NaHf3O6 (Cm) by DFT (PBEsol) → ΔH<sub>f</sub> -3.17 eV/atom
Ta<sub>5</sub>Pt (Cmmm) by MACE-MPA-0 (machine-learned potential) → ΔH<sub>f</sub> -0.23 eV/atom
Cd<sub>3</sub>AsI<sub>3</sub> (Pm) by TASK → calculated largest E<sub>g</sub> near the Fermi energy 2.188 eV, calculated energy separation between the highest filled and lowest empty states 2.188 eV
Ca<sub>4</sub>Ni<sub>4</sub>OF<sub>23</sub> (P1) by MS1 → maximum site-projected spin moment 0.774 Bohr magnetons